RhTi (P4/mmm) was studied in r2SCAN, where its N(E) within ~0.2 eV of EF equals 1.151 states/eV per atom, its ⟨vF⟩ equals 3.662 10⁵ m/s, its G_VRH equals 53.29 GPa, its aggregate Young's modulus Y (VRH) equals 147.1 GPa, its elastic stiffness constant C11 equals 299.0 GPa and its elastic stiffness constant C12 equals 142.5 GPa.